With r²SCAN, we obtain for an O atom (bonded to 1 In, 1 Ga and 1 Zn; 3.15 Å from the defect) at an O vacancy (charge 0; the missing O was bonded to 2 In and 2 Zn; nearest metals In at 1.4 Å, Zn at 2.0 Å, Zn at 2.0 Å, Zn at 3.3 Å and Ga at 3.3 Å) in a-InGaZnO4 obtained at a quenching rate of 270 K ps⁻¹ (remark: such values missed their lab check; a learned potential made the glass; the structure isn't a minimum in HSE06; includes a lasting rearrangement of the glass) a quadrupole coupling C_Q of ¹⁷O of 4.98 MHz and a field-gradient asymmetry η of 0.28.